Simulation summary

HSE06 hybrid DFT run on baddeleyite-type HfO2, bromine atom occupying an oxygen lattice site (BrO), charge +2, spin 1/2, on the O site with 3 Hf at a mean 2.08 Å, about C1 symmetry, nucleus: O with 3 Hf at 2.08 to 2.14 Å, 5.29 Å from the atom with the most spin (remark: this charge is never the stable one) finished: ¹⁷O hyperfine coupling (Axx + Ayy + Azz)/3 = -5.33 MHz, anisotropic part b of the ¹⁷O hyperfine interaction (A∥ = a_iso + 2b) = -3.85 MHz, ¹⁷O quadrupole coupling constant = 2.28 MHz, ηQ = 0.35, spin density integrated over the atom's Voronoi cell = 0.025 electrons, s-orbital spin population in the atom's PAW sphere = 0.001 electrons
PBEsol on HSE06 geometries run on ZrHfO4 [Pc], scandium atom occupying a hafnium lattice site (ScHf), polar orthorhombic phase, Hf and Zr in alternate (001) planes, charge +1, spin 1, about C1 symmetry, nucleus: O with 2 Zr at 2.03 to 2.26 Å and 1 Hf at 2.12 Å, 2.57 Å from the atom with the most spin (remark: a lower, rearranged state exists) finished: ¹⁷O hyperfine coupling (Axx + Ayy + Azz)/3 = -4.48 MHz, anisotropic part b of the ¹⁷O hyperfine interaction (A∥ = a_iso + 2b) = -10.1 MHz, ¹⁷O quadrupole coupling constant = 1.90 MHz, spin density integrated over the atom's Voronoi cell = 0.133 electrons
DD-PBE0 on HSE06 geometries run on alpha-Al2O3 [R-3c], gallium–oxygen complex (Ga_Al–O_i), charge +1, spin 1/2, about C1 symmetry, nucleus: O with 3 Al at 1.87 to 2.01 Å and 1 Ga at 2.06 Å, 3.39 Å from the atom with the most spin finished: ¹⁷O hyperfine coupling (Axx + Ayy + Azz)/3 = -9.70 MHz, anisotropic part b of the ¹⁷O hyperfine interaction (A∥ = a_iso + 2b) = -4.82 MHz, ¹⁷O quadrupole coupling constant = 2.46 MHz, spin density integrated over the atom's Voronoi cell = 0.026 electrons
HSE06 hybrid DFT run on monoclinic ZrO2 [P2_1/c], nitrogen–scandium complex (NO–ScZr), charge -1, spin 1/2, on the O site with 4 Zr at a mean 2.21 Å, about C1 symmetry, nucleus: O with 3 Zr at 2.15 to 2.28 Å and 1 Sc at 2.20 Å, 2.69 Å from the atom with the most spin (remark: this charge is never the stable one) finished: ¹⁷O hyperfine coupling (Axx + Ayy + Azz)/3 = -14.1 MHz, anisotropic part b of the ¹⁷O hyperfine interaction (A∥ = a_iso + 2b) = -6.26 MHz, ¹⁷O quadrupole coupling constant = -1.00 MHz, ηQ = 0.55, spin density integrated over the atom's Voronoi cell = 0.035 electrons, s-orbital spin population in the atom's PAW sphere = 0.002 electrons
DD-PBE0 on HSE06 geometries run on MgO [Fm-3m], Ga on Mg's site next to a vacancy of Mg, charge +2, spin 3/2, about C2v symmetry, nucleus: O with 6 Mg at 2.08 to 2.14 Å, 2.95 Å from the atom with the most spin, mean of 4 alike finished: ¹⁷O hyperfine coupling (Axx + Ayy + Azz)/3 = -0.51 MHz, anisotropic part b of the ¹⁷O hyperfine interaction (A∥ = a_iso + 2b) = -1.17 MHz, ¹⁷O quadrupole coupling constant = -0.48 MHz, spin density integrated over the atom's Voronoi cell = 0.018 electrons
r2SCAN on HSE06 geometries run on β-Ga2O3 [C2/m], niobium atom occupying a gallium lattice site (NbGa), charge +1, spin 1/2, on the Ga site with 6 O at a mean 2.00 Å, about Cs symmetry, nucleus: O with 2 Ga at 1.85 to 1.97 Å and 1 Nb at 2.00 Å, 2.0 Å from the atom with the most spin, mean of 2 alike (remark: in a test radical the isotropic part was over 25% off the all-electron value) finished: ¹⁷O hyperfine coupling (Axx + Ayy + Azz)/3 = -0.67 MHz, anisotropic part b of the ¹⁷O hyperfine interaction (A∥ = a_iso + 2b) = -4.29 MHz